First-principles data

VSn2 in P6422, uniaxial [0001] strain of +2.4%
functional: PBE
theoretical E_gap: 0.00 eV

jadeite (NaAlSi2O6)
functional: r2SCAN
harmonic average of the effective mass of holes over crystal directions: 2.613 m0

Si2CN4 in Aea2, biaxially strained by +1.2% in the (001) plane
functional: GFN1-xTB (tight binding)
theoretical lowest direct band-gap energy E_dir: 3.945 eV

CrVO3 in R-3
functional: PBE
density of states within about 0.2 eV of the Fermi energy: 0.527 states/eV per atom
degree of spin polarisation around EF: -99.86 %
maximum site-projected spin moment: 2.533 μB

W2Se3Te in P-3m1
functional: rSCAN
remark: doubtful: it includes the strain energy of another functional's geometry
energy relative to the P3m1 ordering with 6% unlike pairs: 1.156 meV per atom

PbSi4Ge5 in I-4m2
functional: GFN1-xTB (tight binding)
polycrystalline shear modulus in the Voigt-Reuss-Hill approximation: 30.96 GPa
Hill-averaged Young's modulus: 80.80 GPa
single-crystal elastic constant C11: 116.1 GPa
single-crystal elastic constant C12: 36.28 GPa
single-crystal elastic constant C13: 53.99 GPa

Sn2SSe in Pmn21, biaxially strained by +1.5% in the (010) plane
functional: rev-vdW-DF2
volume: 26.6 Å³/atom

Al4TeSe2S in P3m1
functional: r2SCAN+D4
theoretical E_gap: 0.86 eV

PbSnSeTe in R3m, 2 GPa
functional: PBEsol
remark: without LO-TO splitting
highest phonon wavenumber at q = 0 (without LO–TO splitting): 129 cm-1

Mg3Bi2S2Cl8 in C2/m
functional: r2SCAN+D3(BJ)
average electron effective mass: 0.95 m0

cubic CsPbBr3 in Pm-3m
functional: PBE
theoretical lowest direct band-gap energy E_dir: 1.548 eV

Ba2PbSn3O9 in P4/mmm, 5 GPa
functional: PET-MAD-S 1.6 (machine-learned potential)
volume: 13.5 Å³/atom

Co3Ni2Si10 in I4/mmm, biaxially strained by -2.4% in the (110) plane
functional: GFN1-xTB (tight binding)
E_strain: 3.583 meV per atom
mean in-plane normal stress in the tension-positive convention: -2.011 GPa

CuMgSe2 in R3m
functional: PET-OMat-S (machine-learned potential)
B0: 52 GPa

Mg2CdZn2Se5 in Imm2
functional: r2SCAN
softest optical mode frequency at q = 0 (negative if unstable): 40.15 cm-1
average high-frequency dielectric constant: 5.434
static refractive index n(0) averaged over directions: 2.331

Ga5BiAl2O12 in R3
functional: MACE-MPA-0 (machine-learned potential)
volume: 10.4 Å³/atom